First-principles data

β-ZrF4(100) slab, reaction Zr* + 4 F* + 3 H2O(g) → Zr vacancy + ZrF(OH)3(g) + 3 HF(g) at a top Zr atom (originally bonded to 6 F), 1.54 nm² surface cell by HSE06-D3(BJ)//r2SCAN+rVV10 (remark: r2SCAN+rVV10 missed its lab check on which materials etch) → overall reaction energy per atom removed 4.69 eV